DFT results

formula & case & method & remark & result \\
\hline
the gas-phase dissociation SiH3(Me-amd) → SiH2(Me-amd) + H & Me-amd: N,N'-dimethylacetamidinato & ωB97M-V//ωB97X-D3(BJ) & not checked against measurements & bond dissociation energy at 0 K 3.91 eV \\
amorphous InGaZnO4 of low density (5.24 g/cm³) & Ga atom (bonded to 4 O at 1.81 to 1.88 Å), defect-free, quenched sample 2 & HSE06 on r2SCAN geometries & such values missed their lab check; a learned potential made the glass & quadrupole coupling C_Q of ⁷¹Ga 13.9 MHz \\
S-adsorbed Mo(110) (θ = 7.2 S/nm², initially adsorbate-free surface) & reaction S(g) → S(surface), periodic surface cell, 0.84 nm² in area & rev-vdW-DF2//r2SCAN+rVV10 & r2SCAN+rVV10 missed its lab check & mean reaction energy (from zero up to this coverage) -6.09 eV \\
breaking of the silicon-silicon bond in SiH$_2$(OH)-SiH$_2$SiH$_3$ (a molecular model of silicon) by HF under aqueous conditions & 3 additional explicit water molecules, 1 M etchant, associative mechanism & B3LYP-D4/C-PCM & this method missed its lab check & Gibbs energy rise at 25 °C (between the two points that set ωB97M-V's barrier) 94.9 kJ/mol \\